Within derived from the RPA on formation and cohesion (on r2SCAN's orbitals), PbTl₈ (No. 139) is found to have a RPA-calculated compound formation energy ΔEf per Tl of 0.04 eV.